Simulation summary

| Formula | Symmetry | Theory | Remark | Alloy formation enthalpy from the I4/mmm parent compounds FeCo2In4 and FeCo2Ga4 [meV atom⁻¹] |
|---|---|---|---|---|
| FeCo2InGa3 | C2/m | HISS | doubtful | 18.82 |